a Ru self-adatom on Ru(0001) with 25 at.% Al in the outermost layer was studied in r²SCAN+rVV10 (remark: this method missed its lab check on metal adatoms; functionals disagree on its spin; the slab's magnetism may be an artefact; the added element's arrangement is assumed), where its energy change on adsorbing an isolated atom on the surface (negative if bound) equals -5.177 eV.

Within r²SCAN+rVV10//rev-vdW-DF2, the splitting of adsorbed C2 into 2 adsorbed carbon atoms on the (111) surface of molybdenum (remark: not checked against measurements) is found to have a reaction energy with each species adsorbed separately of 0.82 eV.